First-principles data

Compound  Space group  Theory  Calculated electronic band gap [eV]
KZnSb  P6̄m2, hexagonal  HSE06  1.12
Li₅Ni₃O₈  R3̄m, rhombohedral  r2SCANh  0.00
MgFe₃Ge₂  P6/mmm, hexagonal  PBE  0.00
K3CuZn2As3  P-62m  r2SCAN  0.00